[r2SCAN ΔSCF] amorphous multicomponent oxide with In, Ga and Zn cations in a mole ratio of 3:2:1, In atom (with a share of the trapped electrons; neighbours O at 2.16, 2.19, 2.26 and 2.38 Å; nearest metal In at 3.12 Å; 3.23 Å from the defect) at interstitial H (charge -1; as a hydroxyl; nearest metals Ga at 2.5 Å, In at 2.6 Å, Zn at 2.6 Å, Zn at 3.0 Å and In at 3.1 Å) (remark: not checked against measurements; a learned potential made the glass; it may ionize in a larger cell; metals trap two of the electrons, and in HSE06 such forms are almost never as stable as charge +1; includes a lasting rearrangement of the glass; without the cell's charged background, about 0.2 eV higher per unit of positive charge): core-level In 3d binding-energy shift (relative to its element's mean in the defect-free film) = -0.44 eV
[HSE06 ΔSCF on r2SCAN geometries] amorphous InGaZnO4 of low density (4.75 g/cm³), metal with a share of the trapped electrons at an O vacancy holding one H (charge -1; with two electrons trapped on metals) (remark: not checked against measurements; a learned potential made the glass; without the cell's charged background, about 0.2 eV higher per unit of positive charge; most sites may ionize in a larger cell; some sites aren't minima in HSE06; some sites include a lasting rearrangement of the glass; most sites are probably less stable than at charge +1): core-level In 3d binding-energy shift (relative to its element's mean in the defect-free film, mean over the 3 sites where it's bonded to 5 O) = -0.49 eV
[HSE06 ΔSCF on r2SCAN geometries] amorphous In-Zn oxide (In:Zn = 1:1), In atom (neighbours O at 2.09, 2.13, 2.13, 2.17 and 2.24 Å; nearest metal Zn at 2.89 Å), defect-free, quenched sample 7 (remark: not checked against measurements; a learned potential made the glass): core-level In 3d binding-energy shift (relative to its element's mean in the defect-free film) = -0.27 eV
[HSE06 ΔSCF on r2SCAN geometries] monoclinic Ga2O3, complex formed by substitutional In on the Ga site and substitutional Li on the Ga site, charge -2, on the Ga site with 6 O at 1.94 to 2.07 Å, atom: In with 6 O at 2.10 to 2.22 Å, part of the defect (remark: such values missed their lab check, which had only other elements): core-level In 3d binding-energy shift (relative to In on Ga's site at charge 0) = -0.93 eV
[LAK ΔSCF on r2SCAN geometries] non-crystalline In-Zn oxide of metal composition In:Zn = 2:1, In atom (with a share of the trapped electrons; neighbours O at 2.13, 2.15 and 2.24 Å; nearest metal Zn at 3.20 Å; 1.56 Å from the defect) at an O vacancy (charge 0; the missing O was bonded to 3 In; nearest metals In at 1.6 Å, In at 2.0 Å, In at 2.4 Å, Zn at 3.1 Å and In at 3.5 Å) (remark: not checked against measurements; a learned potential made the glass): core-level In 3d binding-energy shift (relative to its element's mean in the defect-free film) = -0.24 eV
[HSE06 ΔSCF on r2SCAN geometries] amorphous multicomponent oxide with In, Ga and Zn cations in a mole ratio of 3:1:1, In atom (neighbours O at 2.13, 2.13, 2.16, 2.20 and 2.31 Å; H at 2.02 Å; nearest metal Ga at 3.02 Å; 2.02 Å from the defect) at an O vacancy holding one H (charge -1; as H on metal; the missing O was bonded to 4 In; nearest metals In at 2.2 Å, In at 2.3 Å, In at 2.5 Å, In at 2.6 Å and Ga at 3.5 Å) (remark: not checked against measurements; a learned potential made the glass; it may ionize in a larger cell; metals trap two of the electrons, and in HSE06 such forms are almost never as stable as charge +1; without the cell's charged background, about 0.2 eV higher per unit of positive charge): core-level In 3d binding-energy shift (relative to its element's mean in the defect-free film) = 0.30 eV
[LAK ΔSCF on r2SCAN geometries] amorphous In-Ga oxide (In:Ga = 1:2), In atom (with a share of the trapped electrons; neighbours O at 2.22, 2.24, 2.25 and 2.31 Å; nearest metal Ga at 2.75 Å; 1.69 Å from the defect) at an O vacancy holding one H (charge -1; as H on metal; the missing O was bonded to 1 In and 2 Ga; nearest metals Ga at 1.6 Å, In at 1.7 Å, Ga at 2.1 Å, Ga at 3.2 Å and Ga at 3.8 Å) (remark: not checked against measurements; a learned potential made the glass; metals trap two of the electrons, and in HSE06 such forms are almost never as stable as charge +1; without the cell's charged background, about 0.2 eV higher per unit of positive charge): core-level In 3d binding-energy shift (relative to its element's mean in the defect-free film) = -0.36 eV
[r2SCAN ΔSCF on HSE06 geometries] amorphous SiO2 on an amorphous InGaZnO4 substrate, In atom (bonded to 4 O at 1.99 to 2.42 Å and 1 N at 2.17 Å; bonded to the added N; 0.5 Å into the amorphous SiO2 from the interface) at an O vacancy with added N (charge -1; at the interface) in a stack (remark: atoms' shifts narrowly missed their lab check; one small model of the interface; includes a wider rearrangement of the stack; includes this model's interface dipole): core-level In 3d binding-energy shift (relative to the mean line inside the amorphous InGaZnO4 without the defect) = 0.27 eV